Computed values

Calculations on Sr4Ni2Pt6Si3Ge5 in #42 with DFT (r2SCAN) yield a ΔEf of -0.8 eV/atom.
With SevenNet-l3i5 (machine-learned potential), we obtain for Sr3RhIn3Sn2 in P-62m a ΔEf of -0.5 eV/atom.
With MACE-MPA-0 (machine-learned potential), we obtain for TaMoSe4 in #12 (remark: doubtful: it includes the strain energy of another functional's geometry) a ΔEf of -0.7 eV/atom.
With DFT (r2SCAN), we obtain for Ta3V2S8 in #12 a ΔEf of -1.2 eV/atom.
With SevenNet-0 (machine-learned potential), we obtain for CsPSSe2 in #71 a ΔEf of -0.6 eV/atom.
Calculations on MgSc2Ir in #225 with DFT (r2SCAN) yield a ΔEf of -0.6 eV/atom.
Calculations on HfZrS3Se in #12 with MACE-MPA-0+D3(BJ) (machine-learned potential) yield a ΔEf of -1.6 eV/atom.
With hybrid DFT (HSE06), we obtain for Ti2V3Si4 in #14 (remark: doubtful: it includes the strain energy of another functional's geometry) a ΔEf of -0.8 eV/atom.
With vdW-DF-C09, we obtain for Sc5RuPd4 in #123 (remark: doubtful: it includes the strain energy of another functional's geometry) a ΔEf of -0.9 eV/atom.
With DFT (PBEsol), we obtain for Sr2Bi2O2S3 in C2/m a ΔEf of -1.6 eV/atom.
With rev-vdW-DF2, we obtain for Ge2BiSb3Te8 in #6 a ΔEf of -0.1 eV/atom.
As measured, ZnN6 (phase not stated) has a formation enthalpy of 52 kcal/mol (298.15 K). Calculations on ZnN6 in C2 with PET-OMat-S (machine-learned potential) yield a ΔEf of 0.3 eV/atom.